First-principles data

Within LDA, an atomically thin sheet of PbZrSe₂Te (remark: doubtful) is found to have a work function of 5.67 eV.
Within LDA, an atomically thin sheet of ZrTiAs₂Br₂ is found to have a work function of 5.12 eV.
An atomically thin sheet of NbSnSe₂Te₂ (biaxial strain ε_∥ = +1.2%) was studied in PBE (remark: doubtful), where its work function equals 4.97 eV.
Within PBE, an atomically thin sheet of LuLaTe₆ (biaxial strain ε_∥ = -0.75%) (remark: doubtful) is found to have a work function of 4.88 eV.